| compound | space group | system | functional | result | experimental value |
|---|---|---|---|---|---|
| palladium | No. 225 | uniaxially strained by +0.8% along [111] | r2SCAN-L | density of states within about 0.2 eV of the Fermi level 2.310 states/eV per atom; mean Fermi velocity 2.733 10⁵ m/s; Drude plasma energy (mean over directions) 6.987 eV; Drude plasma energy (in the basal plane) 7.048 eV; Drude plasma energy (along c) 6.863 eV; resistivity times mean free path, ρλ (mean over directions) 4.559 10⁻¹⁶ Ω m² | unstrained Pd (Fm-3m): plasma energy 5.67 eV (from infrared Drude fit, optical), plasma energy 6.5 eV (crystalline, Drude range up to 0.16 eV, damping 0.16 eV, optical) |
| In3N2P | No. 156 | [11-20] axis strained by +3%, remaining dimensions unchanged | DFT-r2SCAN | calculated band gap 0.00 eV | - |
| Na2LaScSeS3 | No. 6 | +2% biaxial strain in (010), no Poisson relaxation | DFT-r2SCAN | energy relative to the unstrained cell 6.096 meV/atom; mean in-plane stress, positive in tension 1.970 GPa | - |
| BaMg2As2O8 | No. 148 | - | DFT-r2SCAN | lattice constant a 5.004 Å; lattice constant c 23.41 Å; density 4.551 g/cm³; mean distance to the nearest neighbour 1.840 Å | - |